* Pb2CdSnSe4 (R3m), +1.6% uniaxial strain along [0001], other dimensions held: MACE-MPA-0 (machine-learned potential) lowest optical phonon at the zone centre (negative if imaginary) 27.58 cm⁻¹
* BaHBrCl (Pm, no. 6), at 4 GPa: SevenNet-l3i5 (machine-learned potential) lowest optical phonon at the zone centre (negative if imaginary) 40.23 cm⁻¹
* Ta3GaC2 (P63/mmc, no. 194): PET-OMAD-S (machine-learned potential) lowest optical phonon at the zone centre (negative if imaginary) 46.91 cm⁻¹
* dolomite-type SrMgC2O6, -2% biaxial strain in the (0001) plane: r2SCAN+D3(BJ) lowest optical phonon at the zone centre (negative if imaginary) 94.69 cm⁻¹, mean electronic relative permittivity 2.629, long-wavelength refractive index (mean over directions) 1.621, birefringence (extraordinary less ordinary index) -0.155
* Cd7S2Se2Te3 (R3m, no. 160): Stillinger-Weber (force field) lowest optical phonon at the zone centre (negative if imaginary) 26.21 cm⁻¹
* Ir3CuAl4 (P4/mmm, no. 123): DFT-r2SCAN lowest optical phonon at the zone centre (negative if imaginary) 76.63 cm⁻¹
* Y4Ti4Ga3Ge (I4mm, no. 107), on the lattice of Y4Ti4Si3Ge: PET-OMat-S (machine-learned potential) lowest optical phonon at the zone centre (negative if imaginary) 91.43 cm⁻¹
* NbCoGa2 (P4/mmm, no. 123), on the lattice of VCoGa2: DFT-PBEsol lowest optical phonon at the zone centre (negative if imaginary) 148.6 cm⁻¹
* InAl2BN4 (P-42m, no. 111): DFT-PBEsol lowest optical phonon at the zone centre (negative if imaginary) 206.2 cm⁻¹, mean lattice thermal conductivity at 300 K 49.64 W/(m K), lattice thermal conductivity across the c axis at 300 K 51.91 W/(m K), lattice thermal conductivity along the c axis at 300 K 45.08 W/(m K), mean lattice thermal conductivity at 300 K with a single isotope of each element 50.08 W/(m K)
* Be4HgS5 (R3m, no. 160): DFT-PBEsol lowest optical phonon at the zone centre (negative if imaginary) 32.92 cm⁻¹
* Li2RaPbSe4 (I-42m, no. 121): DFT-r2SCAN lowest optical phonon at the zone centre (negative if imaginary) 53.44 cm⁻¹
* TaRuRhGa (F-43m, no. 216): DFT-r2SCAN lowest optical phonon at the zone centre (negative if imaginary) 150.2 cm⁻¹
* TiSnSSe3 (P3m1, no. 156), at 1.5 GPa: r2SCAN+rVV10 lowest optical phonon at the zone centre (negative if imaginary) 30.01 cm⁻¹
* BaCa3Si8 (R32): DFT-r2SCAN lowest optical phonon at the zone centre (negative if imaginary) 71.67 cm⁻¹
* Hf3RuGa2 (P4/mmm): DFT-PBEsol lowest optical phonon at the zone centre (negative if imaginary) 74.27 cm⁻¹
* K2PtCl6-type K2RuBr6: DFT-r2SCAN (remark: doubtful: the run may have ended in a false, metastable or unconverged electronic or spin state) lowest optical phonon at the zone centre (negative if imaginary) -115.9 cm⁻¹